First-principles data

Q: What does BLYP give for Pd3InSn2 (space group P6/mmm) (P6/mmm order with 30% unlike pairs)?
A: The density of states within about 0.4 eV of the Fermi level is 0.461 states/eV per atom.

Q: What does PBEsol give for PbAgNi2 (space group No. 225)?
A: The density of states within about 0.4 eV of the Fermi level is 0.641 states/eV per atom.

Q: What does r2SCAN give for BiAuAs (space group No. 198)?
A: The density of states within about 0.4 eV of the Fermi level is 0.417 states/eV per atom, the shear modulus (Hill average) is 25.92 GPa, the Young's modulus (Hill average) is 70.51 GPa, the elastic constant C11 is 129.4 GPa, the elastic constant C12 is 61.49 GPa and the elastic constant C44 is 21.62 GPa.

Task: estimate the SOGGA11 result for FeZr2Si3 (space group No. 194).
Answer: density of states within about 0.4 eV of the Fermi level 0.695 states/eV per atom

Task: estimate the r2SCAN result for NbV2TiO8 (space group No. 10) (5 GPa).
Answer: density of states within about 0.4 eV of the Fermi level 0.410 states/eV per atom, spin polarisation near the Fermi level 95.04 % and largest spin moment on one atom 1.428 μB

Q: What does HSE06 give for NiPb4 (space group P3121) (on the lattice of NiSn4)?
A: The density of states within about 0.4 eV of the Fermi level is 0.369 states/eV per atom.

Q: What does r2SCAN give for MnRu4Si3 (space group I4/mmm) (on the lattice of MnRu4Ge3)?
A: The density of states within about 0.4 eV of the Fermi level is 0.398 states/eV per atom and the largest spin moment on one atom is 3.701 μB.

Q: What does r2SCAN give for Al8Y3Ca (space group No. 160) (-1% (0001) biaxial strain)?
A: The density of states within about 0.4 eV of the Fermi level is 0.497 states/eV per atom, the energy relative to the unstrained cell is 2.202 meV/atom and the mean in-plane stress, positive in tension is -1.741 GPa.

Q: What does PBEsol give for GaRu2V (space group No. 123)?
A: The density of states within about 0.4 eV of the Fermi level is 0.513 states/eV per atom and the energy relative to the Fm-3m order is 37.65 meV/atom.

Q: What does HSE06 give for Ti2Ta2S6TeSe (space group No. 8)?
A: The density of states within about 0.4 eV of the Fermi level is 0.348 states/eV per atom.

Q: What does PBEsol give for Nb2Ti (space group No. 194)?
A: The density of states within about 0.4 eV of the Fermi level is 1.410 states/eV per atom.

Task: estimate the PBEsol result for Ni6CrTi (space group No. 25).
Answer: density of states within about 0.4 eV of the Fermi level 0.972 states/eV per atom and largest spin moment on one atom 0.878 μB

Q: What does r2SCAN give for TiNb2AlC2 (space group P63/mmc) (+1.12% shear strain between [1-100] and [0001])?
A: The density of states within about 0.4 eV of the Fermi level is 0.289 states/eV per atom, the energy relative to the unstrained cell is 0.791 meV/atom and the shear stress is 1.730 GPa.

Q: What does optB86b-vdW give for Y2LaCaTe4 (space group No. 74) (Imma site ordering, fraction of unlike pairs = 46%)?
A: The density of states within about 0.4 eV of the Fermi level is 0.562 states/eV per atom.

Task: estimate the PBEsol result for NbHfPbBaO6 (space group No. 131) (remark: doubtful: the average over energy may be far from the value at the Fermi level itself, and can even change the other way).
Answer: density of states within about 0.4 eV of the Fermi level 0.293 states/eV per atom

Task: estimate the PBEsol result for Nb2Co2GeTi (space group No. 26) (remark: doubtful: the average over energy may be far from the value at the Fermi level itself, and can even change the other way).
Answer: density of states within about 0.4 eV of the Fermi level 0.823 states/eV per atom

Task: estimate the r2SCAN result for Pb7Bi3O2 (space group I4/mmm) (remark: doubtful).
Answer: density of states within about 0.4 eV of the Fermi level 0.314 states/eV per atom

Q: What does r2SCAN+rVV10 give for Ga4Ni4Ru3FeMn4 (space group No. 215) (under uniaxial strain of +1.5% in the [111] direction, other dimensions fixed)?
A: The density of states within about 0.4 eV of the Fermi level is 0.532 states/eV per atom, the spin polarisation near the Fermi level is 59.34 % and the largest spin moment on one atom is 3.466 μB.

Q: What does PBEsol give for Pt3O8 (space group No. 148) (-1% (0001) biaxial strain)?
A: The density of states within about 0.4 eV of the Fermi level is 0.621 states/eV per atom, the energy relative to the unstrained cell is 2.150 meV/atom and the mean in-plane stress, positive in tension is -2.983 GPa.

Q: What does PBEsol give for Ga2AlTi6N3 (space group No. 12) (C2/m site ordering, fraction of unlike pairs = 33%)?
A: The density of states within about 0.4 eV of the Fermi level is 0.461 states/eV per atom and the energy relative to the C2/m order with 67% unlike pairs is -1.056 meV/atom.

Task: estimate the r2SCAN result for GaCo6Fe5 (space group No. 65) (sheared by +0.75% between the [001] and [010] axes).
Answer: density of states within about 0.4 eV of the Fermi level 0.274 states/eV per atom, spin polarisation near the Fermi level 9.21 %, largest spin moment on one atom 3.092 μB, energy relative to the unstrained cell 0.298 meV/atom and shear stress 1.112 GPa

Q: What does SCAN+rVV10 give for Al2ZnCu3 (space group No. 71)?
A: The density of states within about 0.4 eV of the Fermi level is 0.177 states/eV per atom.

Task: estimate the PBEsol result for HgCrTe4 (space group No. 10).
Answer: density of states within about 0.4 eV of the Fermi level 0.506 states/eV per atom and largest spin moment on one atom 2.632 μB

Q: What does MS1 give for Co2Zr8N (space group No. 12) (under uniaxial strain of +2.4% in the [010] direction) (remark: doubtful: the average over energy may be far from the value at the Fermi level itself, and can even change the other way)?
A: The density of states within about 0.4 eV of the Fermi level is 0.930 states/eV per atom.